Computed values

rhombohedral BeRb2Cs2As2 (R-3m) by BEEF-vdW → ΔH_f -0.4 eV per atom
PdNi4 (I4/m) by HSE06 (remark: doubtful: it relaxed to a cell whose proportions differ from the given one's by over 8%) → mean atomic volume 12 Å^3/atom
orthorhombic ordered BeSe0.5S0.5 (Imma) by r2SCAN+D3(BJ) → ΔH_f -0.9 eV per atom
tetragonal zinc cyanamide (I-42d) by HSE06 (remark: doubtful: it includes the strain energy of another functional's geometry) → ΔH_f -0.1 eV per atom
LiBaBO3 (C2/m) by r2SCAN → electron effective mass m* 0.66 m_0
monoclinic Ga2InAl3As2P4 (C2) by PET-OMAD-S (machine-learned potential) → ΔH_f -0.4 eV per atom
tetragonal Au3Na2Cs (P4/mmm) by HSE06 → calculated band gap 0.0 eV
monoclinic ZrTiHf2N4 (P2/m), in the Hf2TiNbN4 lattice by HSE03 → mean density of states in a window of roughly ±0.2 eV centred on E_F 0.323 states/eV per atom